Simulation summary

| Crystal | Symmetry | Case | Theory | Remark | E_surf [J/m2] |
|---|---|---|---|---|---|
| Sc-Pt-In compound Sc3Pt2In | P4/mmm | (101) face, 9.4 Å film | vdW-DF2 | doubtful: it includes the strain energy of another functional's geometry | 1.13 |